DFT results

Crystal & Space group & Method & Volume per atom [Å³/atom] \\
\hline
Mg4SSe3 & Cm & PBEsol & 25.2 \\